{"compound": "tetragonal P42/nmc HfO2 co-doped with Y on 6.25% of cation sites and H on 3.12% of anion sites", "system": "0 GPa, Hf30Y2O62H2 quasirandom supercell, single configuration", "method": "r²SCAN+rVV10", "remark": "not checked against measurements", "Hill bulk modulus [GPa]": 184, "Hill shear modulus [GPa]": 64}
{"compound": "monoclinic (P21/c) HfO2 with Gd on 12.5% of the cation sites and F on 6.25% of the anion sites", "system": "stress-free, one quasi-random Hf28Gd4O60F4 cell", "method": "r²SCAN+rVV10", "remark": "not checked against measurements", "Hill bulk modulus [GPa]": 181, "Hill shear modulus [GPa]": 91}
{"compound": "polar o-phase ZrO2 (Pca2_1) doped with Sr on 3.12% of cation sites, with 1.56% of the O sites vacant for charge compensation and a further 3.12% vacant uncompensated", "system": "0 GPa, Zr31SrO61 quasirandom supercell, single configuration", "method": "r²SCAN+rVV10", "remark": "not checked against measurements", "Hill bulk modulus [GPa]": 196, "Hill shear modulus [GPa]": 96}
{"compound": "HfO2:S in the polar Pca21 orthorhombic phase, 6.25% anion-site substitution", "system": "fully relaxed Hf32O60S4 supercell", "method": "r²SCAN", "remark": "not checked against measurements", "Hill bulk modulus [GPa]": 205, "Hill shear modulus [GPa]": 96}
{"compound": "polar orthorhombic (Pca21) HfO2 with Ba on 6.25% of the cation sites and Nb on 12.5% of the cation sites", "system": "0 GPa, Hf26Nb4Ba2O64 quasirandom supercell, single configuration", "method": "GGA-PBEsol", "remark": "not checked against measurements", "Hill bulk modulus [GPa]": 182, "Hill shear modulus [GPa]": 94}
{"compound": "(Sr, Ta)-codoped t-Hf0.5Zr0.5O2 (P42/nmc) with dopants on 3.12% and 6.25% of cation sites, respectively", "system": "0 GPa, Zr15Hf14Ta2SrO64 quasirandom supercell, single configuration", "method": "r²SCAN+rVV10", "remark": "not checked against measurements; the tetragonal cell is distorted, and is tetragonal only on average", "Hill bulk modulus [GPa]": 225, "Hill shear modulus [GPa]": 74}
{"compound": "monoclinic (P21/c) Hf0.5Zr0.5O2 with Li on 6.25% of the cation sites and compensating vacancies on 4.69% of the O sites", "system": "stress-free, one quasi-random Hf15Zr15Li2O61 cell", "method": "r²SCAN+rVV10", "remark": "not checked against measurements", "Hill bulk modulus [GPa]": 192, "Hill shear modulus [GPa]": 89}
{"compound": "polar orthorhombic (Pca21) Hf0.5Zr0.5O2 with Se on 1.56% of the anion sites", "system": "stress-free, one quasi-random Hf16Zr16O63Se cell", "method": "LDA", "remark": "not checked against measurements", "Hill bulk modulus [GPa]": 226, "Hill shear modulus [GPa]": 109}